[HSE06 ΔSCF on r2SCAN geometries] amorphous InGaZnO4, O atom (neighbours Ga at 1.90 Å (which has 4 O), Ga at 1.90 Å (4 O), Zn at 2.09 Å (4 O), Zn at 2.20 Å (5 O); 2.72 Å from the defect) at an O vacancy (charge +2; the missing O was bonded to 1 Ga and 3 Zn; nearest metals Zn at 2.1 Å, Zn at 2.6 Å, Zn at 2.7 Å, Ga at 2.9 Å and In at 3.5 Å) (remark: not checked against measurements; a learned potential made the glass; without the cell's charged background, about 0.2 eV higher per unit of positive charge): ΔEB(O 1s) with respect to the pristine-film O average = 0.30 eV
[HSE06 ΔSCF on r2SCAN+rVV10 geometries] α-cristobalite SiO2 (101) with silanol number αOH = 4.9 nm⁻² (single silanols), O atom (in C3H11HfO6Ti; bonded to C, Ti and Hf) of the adsorbed product of the step Hf-O-H* + Ti(OMe)4 → Hf-O-Ti(OMe)3* + MeOH (earlier: HfCl4 binds at O-H and loses Cl as HCl, then H2O replaces the grafted group's Cl with OH, releasing HCl (three times)), surface coverage 0.61 nm⁻² (remark: not checked against measurements; the product may have lower forms): core-level O 1s binding-energy shift (relative to O bonded to C and Ti in gaseous Ti(OMe)4) = 1.21 eV